compound & case & method & remark & d_min(Cl_ads–Ru_surf) [angstrom] & maximum bond length r_max(Cl–Ru_surf) [angstrom] & height above the topmost non-hydrogen atom of the adsorbate-free surface [angstrom] \\
\hline
clean (0001) surface of ruthenium & Cl atom (bonded to 3 Ru of the surface; one of 3 alike) of reacted PCl3 (split into P (on Ru) and 3 × Cl (on Ru)), surface coverage 0.99 nm⁻² & r²SCAN+rVV10 & other products may be lower & 2.47 & 2.50 & 1.9 \\